At the PET-MAD-S 1.6 (machine-learned potential) level, a neutral N monovacancy (V(N)) (site 3 of 4) in In3AlN4 in Pc, #7 (32-atom cell, from the pure elements) shows a defect formation enthalpy ΔH_f of 1.85 eV. At the SevenNet-0 (machine-learned potential) level, a neutral N monovacancy (V(N)) (site 2 of 8) in Sc3InAl4N8 in Pm, #6 (48-atom cell, from the pure elements) shows a defect formation enthalpy ΔH_f of 4.05 eV.